{"formula": "TiNbRu2", "sg": "Fm-3m", "case": "at 5 GPa", "xc": "r2SCAN meta-GGA", "lowest Γ-point phonon frequency excluding acoustic modes (imaginary reported as negative) [1/cm]": 190.5}
{"formula": "Pt1 S2 Se2 Zr1", "case": "two-dimensional (2D) nanosheet, +3% uniaxial strain along the shortest lattice vector", "xc": "HSE06@PBE", "remark": "doubtful", "valence band maximum below the vacuum level [eV]": 6.28}
{"formula": "C1 Mo1 Si1 W1", "sg": "P3m1", "xc": "DFT (PBE)", "bulk modulus B0 [GPa]": 271}
{"formula": "GeSi3O8", "sg": "P2/m", "xc": "MACE-MPA-0+D3(BJ) (machine-learned potential)", "cell volume per atom [Å3/atom]": 8.3}
{"formula": "VPtS4", "sg": "P2/m", "case": "at 2 GPa", "xc": "PBE+D3(BJ)", "cell volume per atom [Å3/atom]": 16.7}
{"formula": "Ge3 N8 Zr3", "sg": "R3", "case": "(0001) biaxial strain, ε∥ = +2.4%, ε⊥ = 0", "xc": "DFT (PBE)", "theoretical minimum vertical band gap [eV]": 1.064}
{"formula": "C1 N1 Nb1 Zr1", "sg": "P4/mmm", "case": "-1.5% [001] uniaxial strain", "xc": "WC", "theoretical bandgap [eV]": 0.00}
{"formula": "Co3 F8 Zn1", "sg": "P2/m", "xc": "DFT (PBE)", "unit-cell edge length a [angstrom]": 4.736, "b [angstrom]": 3.222, "c lattice constant [angstrom]": 9.472, "mass density [g/cc]": 4.529, "average nearest-neighbor distance [angstrom]": 2.033, "interaxial angle β in the conventional cell [degrees]": 90.04}
{"formula": "In2GaSe2S2", "sg": "P3m1", "case": "at 8 GPa", "xc": "r2SCAN+D3(BJ)", "relative change in volume ΔV/V0 [%]": -13.16}
{"formula": "Si4 Ti1 Zr1", "sg": "Amm2", "case": "ε_biax = -1.2% in the (001) plane", "xc": "DFT (PBEsol)", "unit-cell edge length a [angstrom]": 3.564, "b [angstrom]": 3.550, "c lattice constant [angstrom]": 14.14, "mass density [g/cc]": 4.666, "average nearest-neighbor distance [angstrom]": 2.503, "shortest Si–neighbor distance in the first coordination shell [angstrom]": 2.384}
{"formula": "cubic perovskite strontium stannate", "xc": "DFT (PBE)", "remark": "doubtful", "hole eff. mass (directional harmonic avg.) [m_e]": 1.040}
{"formula": "Mg8Ni3In", "sg": "P-3c1", "xc": "DFT (PBE)", "total magnetic moment per atom [μB/atom]": 0.00}